compound	space group	theory	result
C$_{10}$H$_{18}$N$_{2}$NiO$_{8}$	P2$_{1}$/c	HSE06	computed minimum direct band gap 4.45 eV
Ra$_{3}$CoNb$_{2}$O$_{9}$	P-3m1	r2SCAN+U	in-plane electron effective mass m*$_{ab}$ 1.3 m_0; conduction-band effective mass along c 1.1 m_0